DFT (r2SCAN) predicts that GeTi₃O₈ [#12] has a transverse sound velocity v_t of the polycrystalline aggregate of 5.164 km s⁻¹ and a θ_D from elastic constants of 791.2 K.
DFT (LDA) gives Pb3HfTi2O9 [Cm] a transverse sound velocity v_t of the polycrystalline aggregate of 2.190 km s⁻¹ and a θ_D from elastic constants of 315.0 K.